When BaPdPtAl5 (Imm2) is calculated with DFT-r2SCAN, the Ba 5d PDOS at E_F (states/eV/Ba atom) is 0.30, the Pd 4d PDOS at E_F (states/eV/Pd atom) is 0.12, the Pt 5d PDOS at E_F (states/eV/Pt atom) is 0.16 and the Al 3p PDOS at E_F (states/eV/Al atom) is 0.26.
We ran r²SCAN+rVV10 on Cs2SrHg2I6 (C2/m) and found that its E_hull is 71 meV atom⁻¹, its cohesive energy (E_coh) is 2.48 eV per atom, its volumetric mass density is 4.95 g cm⁻³ and its SOC-corrected formation energy is -1.224 eV per atom.